Task: estimate the r2SCAN meta-GGA result for lutetium hafnate (C2/m).
Answer: heat of formation -3.78 eV atom⁻¹

Q: What does r2SCAN meta-GGA give for barium chromate (I41/a)?
A: The heat of formation is -2.56 eV atom⁻¹.
Experiment gives BaCrO4 (Pnma) a formation enthalpy of -1428 kJ/mol, or -2.4667 eV/atom (298 K).

Q: What does r2SCAN meta-GGA give for CrIrSbO6 (P-421m)?
A: The heat of formation is -1.58 eV atom⁻¹.

Q: What does r2SCAN meta-GGA give for Ba2Y5H12 (I4/mmm)?
A: The heat of formation is -0.69 eV atom⁻¹.